DFT results

At the DFT-r2SCAN level, an O atom (bonded to 2 In and 1 Ga; 3.44 Å from the defect) at an O vacancy (charge 0; the missing O was bonded to 1 In and 2 Ga; nearest metals Ga at 1.7 Å, In at 1.9 Å, Ga at 2.4 Å, In at 3.3 Å and Ga at 3.4 Å) in amorphous InGaZnO4 quenched at 3 K/ps (remark: such values missed their lab check; a learned potential made the glass; the sign means little, as η is near 1) shows a NQCC C_Q for ¹⁷O of 4.19 MHz and an electric field gradient asymmetry parameter of 0.99.

According to transition-state theory on ωB97M-V//r2SCAN+rVV10, the reaction O-H* + Ru(EtCp)2 → O-Ru(EtCp)* + EtCpH (Ru(EtCp)2 = bis(ethylcyclopentadienyl)ruthenium) at a full inhibitor layer of 1,3-dimethylimidazol-2-ylidene (bound by IMe + H* → C5H9N2*; 0.7 per nm²) on amorphous SiO2 with 4.1×10¹⁴ OH/cm² (A = 1.45 nm², P = 10 Pa) (remark: not checked against measurements; one patch of a glass that a learned potential made; the slab has a lower form; with estimated vibrations) has an Arrhenius parameter E_a for the rate constant from the adsorbed state at 250 °C of 2.44 eV, a log10(k/s⁻¹) from the adsorbed state at 250 °C of -12.4, a log10 of the back-reaction rate constant in s⁻¹ at 250 °C of 3.8, an Arrhenius desorption energy E_des of the gaseous product, T = 250 °C of 1.60 eV, a lg(k_des/s⁻¹) for gaseous product desorption, T = 250 °C of 2.4 and a log10 of the forward rate per site in s⁻¹ at 250 °C, ignoring the reverse reaction of -16.5.